Simulation summary

Crystal & Space group & System & Method & Remark & Result \\
\hline
interstitial Ga near the a-SiO$_2$/a-InGaZnO$_4$ interface in structure model 2 & - & 0.9 Å into the amorphous InGaZnO4 from interface 2, bonded to 5 O at charge +3, bonded to 3 O + 1 Si at charge +1, Fermi level at the VBM of amorphous InGaZnO4, against α-Ga & r2SCAN meta-GGA & one site in one model; includes a wider rearrangement of the stack; not checked against measurements & ΔE$_f$, charge state +1 -1.43 eV \\
indium zinc oxide (amorphous, 1 In per 2 Zn) & - & O atom (bonded to 1 In and 3 Zn at 2.00 to 2.20 Å), defect-free, melt-quenched sample 3 & r2SCAN with semicore states & such values missed their lab check; a learned potential made the glass & ¹⁷O QCC (C_Q) -2.83 MHz \\
indium gallium oxide (amorphous, 2 In per 1 Ga) & - & In atom (bonded to 6 O; 3.82 Å from the defect) at interstitial H (charge -1; as a hydroxyl; nearest metals In at 2.6 Å, In at 2.6 Å, Ga at 2.8 Å, Ga at 2.9 Å and In at 2.9 Å) & HSE06 on r2SCAN geometries & such values missed their lab check, which had only other elements; a learned potential made the glass; it may ionize in a larger cell; metals trap two of the electrons, and in HSE06 such forms are almost never as stable as charge +1; includes a lasting rearrangement of the glass & ¹¹⁵In NQCC (C_Q) 290 MHz \\
GaAs(110) surface carrying 5.9 adsorbed fluorine atoms per nm², with no adsorbates beforehand & - & reaction HF(g) → F(surface) + 1/2 H2(g), A = 1.35 nm² per surface cell & RPBE//r2SCAN+rVV10 & r2SCAN+rVV10 missed its lab check on metals; a rebuilt layer, which a real surface needn't reach & mean reaction energy between zero coverage and this coverage -0.51 eV \\
a Ga vacancy near the interface of Al2O3 on Ga-terminated GaAs(001) & - & 3.2 Å into the GaAs from interface 1, the upper cation-terminated (001) face of GaAs against Al2O3, at a site bonded to 4 As & HSE06 hybrid DFT & one site in one model; a metastable level; includes a wider rearrangement of the stack; not converged with the cell's size; this method missed its lab check; includes rebonding & vertical charge transition level above the GaAs VBM (charge 0 → -1) 1.26 eV; ionic relaxation energy in charge state -1 after a vertical transition from charge state 0 0.34 eV; vertical charge transition level above the GaAs VBM (charge -1 → 0) 0.34 eV; ionic relaxation energy in charge state 0 after a vertical transition from charge state -1 0.58 eV; mass-weighted displacement ΔQ between charge states 0 and -1 17.7 amu^½ Å \\
single Co adatom on the Mo(110) surface whose outermost layer is one-quarter Ge & - & - & r2SCAN+rVV10 & not checked against measurements; the added element's arrangement is assumed & E$_a$ for hopping along the fast-diffusion direction 0.545 eV; exchange diffusion barrier with a surface atom 0.479 eV \\
cubic copper & Fm-3m, No. 225 & Zn-Cl complex formed by replacing two Cu atoms with one Zn and one Cl, supercell of 108 sites, relaxed pair distance 5.13 Å, unrelaxed 5.05 Å, 1 shared host neighbour & r2SCAN meta-GGA & - & shortest Cl-Cu interatomic distance 2.57 angstrom; distance of the chlorine atom from its nominal lattice position 0.05 angstrom \\
gaseous SF4Br & - & name: bromotetrafluorosulfur & binary-encounter-Bethe (BEB) theory on G0W0 levels//ωB97X-D3(BJ) & not checked against measurements; a species has a lower, rearranged form & total electron-impact ionization cross section at 12 eV 0.0218 Å²; total electron-impact ionization cross section at 15 eV 0.675 Å²; total electron-impact ionization cross section at 20 eV 2.45 Å²; total electron-impact ionization cross section at 30 eV 5.90 Å²; total electron-impact ionization cross section at 50 eV 9.42 Å²; total electron-impact ionization cross section at 70 eV 10.7 Å² \\